Computed values

crystal & symmetry & theory & result \\
\hline
NaLa2SbO6 & R-3 & r2SCAN meta-GGA & volume per atom 13.8 Å³ per atom \\
trigonal Os$_{2}$NiNa$_{3}$O$_{9}$ & P$\bar{3}$m1 & r2SCAN+U & ρλ along the worst axis 329 ×10⁻¹⁶ Ω m² \\
triclinic N$_{2}$H$_{10}$In$_{2}$B$_{2}$P$_{4}$O$_{18}$ & P$\bar{1}$ & r2SCAN meta-GGA & size of the In NMR quadrupolar coupling C$_{Q}$ 39.8 MHz; highest pure quadrupole resonance frequency of indium 6.44 MHz; EFG V$_{zz}$ (B) 0.25 ×10²¹ V/m²; quadrupole asymmetry parameter for boron 0.71; size of the B NMR quadrupolar coupling C$_{Q}$ 0.240 MHz; highest pure quadrupole resonance frequency of boron 0.130 MHz \\
rhombohedral CoFe$_{3}$Y$_{2}$ & R$\bar{3}$m & r2SCAN meta-GGA & magnetic moment at the Y site -0.51 Bohr magnetons; magnetic moment at the Fe site 2.68 Bohr magnetons; magnetic moment at the Co site 1.63 Bohr magnetons \\
tetragonal AlPt$_{2}$CaGe & P4/nmm & r2SCAN meta-GGA & unscreened plasma frequency 4.70 eV; square root of the mean-square Fermi velocity 5.18 ×10⁵ m/s; ρλ 12.7 ×10⁻¹⁶ Ω m²; lowest free-carrier plasma energy 4.03 eV; max. plasma freq. 5.00 eV; resistivity × MFP along the best axis 10.6 ×10⁻¹⁶ Ω m² \\
trigonal GaMgIO$_{6}$ & P$\bar{3}$1c & r2SCAN shifted to the HSE06 gap & refractive index in the long-wavelength limit 1.85; optical permittivity ε$_{opt}$ 3.41; index of refraction n for 589 nm light 1.87; birefringence Δn at long wavelengths 0.064; Δn(589 nm) 0.065; Abbe number V$_{d}$ 46 \\
orthorhombic AlAu$_{2}$Nb$_{2}$ & Cmmm & r2SCAN meta-GGA & ρλ along the worst axis 20.5 ×10⁻¹⁶ Ω m² \\
Mg2NbPd3 & P4/mmm & r2SCAN meta-GGA & reflectivity (450 nm) 57 %; reflectivity (550 nm) 57 %; reflectivity (633 nm) 67 %; reflectivity (650 nm) 67 % \\
tetragonal PtRhV$_{2}$ & P4/mmm & r2SCAN meta-GGA & modulus of rigidity (G) 118 GPa; E 300 GPa; Poisson ratio (ν) 0.28; crystallographic density D$_{x}$ 12 g cm⁻³; B 223 GPa; universal anisotropy index A^U 1.1 \\
orthorhombic rubidium tetrachlorocuprate(II) & Cmce & r2SCAN+rVV10 & net magnetic moment μ 0.14 Bohr magnetons per atom \\
triclinic C$_{15}$H$_{11}$ClN$_{4}$ & P$\bar{1}$ & r2SCAN+rVV10 & average atomic basin volume of carbon from Bader analysis 9.8 Å^3; average atomic basin volume of hydrogen from Bader analysis 6.1 Å^3; average atomic basin volume of nitrogen from Bader analysis 14.7 Å^3; average atomic basin volume of chlorine from Bader analysis 27.3 Å^3 \\
orthorhombic CuGd$_{2}$CsTeS$_{3}$ & Cmcm & r2SCAN+rVV10 & ΔE to next VB (same spin) 0.00 eV \\
trigonal Ni$_{2}$MgEuGe$_{2}$ & P$\bar{3}$m1 & r2SCAN meta-GGA & theoretical energy band gap 0.00 eV \\
orthorhombic IrHfGe & Pnma & r2SCAN meta-GGA & 5d-projected electron count per Hf site in the occupied bands 3.1; mean energy of the filled hafnium 5d states measured from the Fermi level -3.00 eV; 5d-projected electron count per Ir site in the occupied bands 8.0; mean energy of the filled iridium 5d states measured from the Fermi level -3.50 eV; 4s-projected electron count per Ge site in the occupied bands 1.3; mean energy of the filled germanium 4s states measured from the Fermi level -10.20 eV \\
hexagonal CaAs$_{2}$O$_{6}$ & P6$_{3}$/mcm & r2SCAN meta-GGA & m$_{e}$* in the ab plane 0.48 mₑ; m$_{e}$*[001] 0.64 mₑ \\
K2Sb2Se5 & P-1 & r2SCAN+rVV10 & volume per atom 31.8 Å³ per atom \\
monoclinic Nd$_{3}$Si$_{2}$S$_{8}$Br & C2/c & r2SCAN meta-GGA & compression modulus 52 GPa \\
monoclinic NaPbO$_{5}$As & C2/c & r2SCAN with spin–orbit coupling & valence-band spin splitting 0.00 meV; valence-band linear Rashba/Dresselhaus spin-splitting coefficient 0.00 eV Å; spin splitting Δ$_{CB}$ 0.00 meV; conduction-band spin-splitting coefficient α 0.00 eV Å \\
monoclinic MoCs$_{2}$O$_{2}$S$_{2}$ & C2/c & HSE06 hybrid DFT & theoretical minimum direct energy gap 3.26 eV; theoretical band gap including spin-orbit coupling 3.07 eV \\
Pd3PtB & Imma & r2SCAN meta-GGA & unscreened plasma frequency 5.05 eV; square root of the mean-square Fermi velocity 6.41 ×10⁵ m/s; ρλ 12.8 ×10⁻¹⁶ Ω m²; lowest free-carrier plasma energy 4.92 eV; max. plasma freq. 5.30 eV; resistivity × MFP along the best axis 11.3 ×10⁻¹⁶ Ω m² \\
CsCl-type neptunium monoarsenide & Pm$\bar{3}$m & r2SCAN meta-GGA & absorption cross section per particle volume (C$_{abs}$/V) for a small sphere immersed in water, 400 to 700 nm 15 μm²/μm³; absorption cross section per particle volume (C$_{abs}$/V) for a small sphere immersed in water, 700 to 1350 nm 8.2 μm²/μm³ \\
Mg3(TeO3)2Br2 & C2/m & r2SCAN+rVV10 & volume per atom 17.7 Å³ per atom \\
tetragonal Fe$_{2}$RaSe$_{4}$ & I4/m & r2SCAN+rVV10 & ΔH$_{f}$ -1.01 eV per atom \\
orthorhombic Y$_{3}$AsSe$_{2}$ & Immm & r2SCAN meta-GGA & absorption cross section per particle volume (C$_{abs}$/V) for a small sphere immersed in water, 400 to 700 nm 17 μm²/μm³; absorption cross section per particle volume (C$_{abs}$/V) for a small sphere immersed in water, 700 to 1350 nm 27 μm²/μm³ \\